Calculated properties

Within PET-OMat-S (machine-learned potential), trigonal Te2MoO9 (P-3m1, No. 164) (remark: without LO-TO splitting) is found to have an ω_max(Γ) of 930 cm⁻¹.
orthorhombic HfNbTi2O8 (Cmm2, No. 35) was studied in MACE-MPA-0 (machine-learned potential) (remark: without LO-TO splitting), where its ω_max(Γ) equals 684 cm⁻¹.
Within DFT (PBEsol), rhombohedral ZrSiC2 (R3m, No. 160) (remark: without LO-TO splitting) is found to have an ω_max(Γ) of 763 cm⁻¹.
Within DFT (PBEsol), Sc5YN6 (C2/m) (remark: without LO-TO splitting) is found to have an ω_max(Γ) of 645 cm⁻¹.